Computed values

Formula; Space group; Case; Method; Average DOS within approximately ±0.4 eV of the Fermi level [states/eV per atom]
Al2C; P63/mmc; neutral Al-on-C antisite, 54-atom cell; DFT (LDA); 0.168